{"formula": "La2OCl", "sg": "R-3m, rhombohedral", "xc": "hybrid DFT (HSE06)", "electronic DOS in a window of about ±0.2 eV centered on the Fermi energy [states/eV per atom]": 0.524, "⟨v_F⟩ [10⁵ m/s]": 5.104, "modulus of rigidity (Hill average) [GPa]": 44.38, "Young's modulus E in the Hill approximation [GPa]": 109.3, "stiffness matrix element C11 [GPa]": 134.1, "stiffness matrix element C12 [GPa]": 39.93}
{"formula": "Zr3PdZn2", "sg": "P4/mmm", "xc": "DFT-PBEsol", "electronic DOS in a window of about ±0.2 eV centered on the Fermi energy [states/eV per atom]": 0.797, "modulus of rigidity (Hill average) [GPa]": 28.69, "Young's modulus E in the Hill approximation [GPa]": 80.07, "stiffness matrix element C11 [GPa]": 141.0, "stiffness matrix element C12 [GPa]": 122.0, "stiffness matrix element C13 [GPa]": 118.2}
{"formula": "CoV2S6", "sg": "C2/m, monoclinic", "xc": "MVS", "electronic DOS in a window of about ±0.2 eV centered on the Fermi energy [states/eV per atom]": 0.364, "spin polarization near the Fermi level [%]": 87.67, "max. atomic spin moment m_s [μB]": 0.602}
{"formula": "VNbWC3", "sg": "I4mm, tetragonal", "case": "+1.5% strain applied along the [100] axis", "xc": "hybrid DFT (HSE06)", "electronic DOS in a window of about ±0.2 eV centered on the Fermi energy [states/eV per atom]": 0.354, "energy relative to the unstrained structure [meV per atom]": 3.812, "uniaxial tensile stress (negative in compression) [GPa]": 7.900}
{"formula": "Zr2CuAs4", "sg": "P-4m2, tetragonal", "xc": "LAK", "electronic DOS in a window of about ±0.2 eV centered on the Fermi energy [states/eV per atom]": 0.204}
{"formula": "Ca2PtSn", "sg": "P4/mmm", "xc": "rev-vdW-DF2", "remark": "doubtful", "electronic DOS in a window of about ±0.2 eV centered on the Fermi energy [states/eV per atom]": 0.337, "⟨v_F⟩ [10⁵ m/s]": 8.341}
{"formula": "Cu3Pt", "sg": "Pm-3m", "xc": "hybrid DFT (HSE06)", "electronic DOS in a window of about ±0.2 eV centered on the Fermi energy [states/eV per atom]": 0.257}
{"formula": "Hf2PdSi2", "sg": "Immm, orthorhombic", "xc": "mBEEF", "electronic DOS in a window of about ±0.2 eV centered on the Fermi energy [states/eV per atom]": 0.492}
{"formula": "Ir2Cu2Pd", "sg": "R-3m", "xc": "mBEEF", "electronic DOS in a window of about ±0.2 eV centered on the Fermi energy [states/eV per atom]": 0.705}
{"formula": "Sc2TaZn6", "sg": "P6/mmm, hexagonal", "xc": "MS-PBEl", "electronic DOS in a window of about ±0.2 eV centered on the Fermi energy [states/eV per atom]": 0.499}
{"formula": "PdSnS2", "sg": "R-3m", "xc": "DFT-PBEsol", "electronic DOS in a window of about ±0.2 eV centered on the Fermi energy [states/eV per atom]": 0.567, "⟨v_F⟩ [10⁵ m/s]": 6.362, "modulus of rigidity (Hill average) [GPa]": 31.39, "Young's modulus E in the Hill approximation [GPa]": 84.84, "stiffness matrix element C11 [GPa]": 135.5, "stiffness matrix element C12 [GPa]": 76.25}
{"formula": "RuPdInGa", "sg": "Pmmm", "xc": "DFT-PBEsol", "electronic DOS in a window of about ±0.2 eV centered on the Fermi energy [states/eV per atom]": 0.393, "⟨v_F⟩ [10⁵ m/s]": 5.350, "modulus of rigidity (Hill average) [GPa]": 58.85, "Young's modulus E in the Hill approximation [GPa]": 158.9, "ħω_p (directional average) [eV]": 4.879, "ρ_0λ averaged over transport directions [10⁻¹⁶ Ω m²]": 13.88}
{"formula": "Ti3Sn", "sg": "Pm-3m", "case": "+1.6% biaxial strain in the (001) plane, other dimensions held", "xc": "DFT-PBEsol", "electronic DOS in a window of about ±0.2 eV centered on the Fermi energy [states/eV per atom]": 1.504, "⟨v_F⟩ [10⁵ m/s]": 1.955, "energy relative to the unstrained structure [meV per atom]": 6.810, "mean in-plane normal stress in the tension-positive convention [GPa]": 3.771}
{"formula": "Ti2AgIn", "sg": "P4/mmm", "xc": "MS-PBEl", "electronic DOS in a window of about ±0.2 eV centered on the Fermi energy [states/eV per atom]": 0.617, "⟨v_F⟩ [10⁵ m/s]": 4.096, "spin polarization near the Fermi level [%]": 21.16, "max. atomic spin moment m_s [μB]": 0.866}
{"formula": "WRu2Si", "sg": "P4/mmm, tetragonal", "xc": "hybrid DFT (HSE06)", "electronic DOS in a window of about ±0.2 eV centered on the Fermi energy [states/eV per atom]": 0.356, "⟨v_F⟩ [10⁵ m/s]": 7.787}
{"formula": "HfTiC2", "sg": "Pmmn", "case": "on the lattice of HfZrC2", "xc": "DFT (r2SCAN)", "electronic DOS in a window of about ±0.2 eV centered on the Fermi energy [states/eV per atom]": 0.136}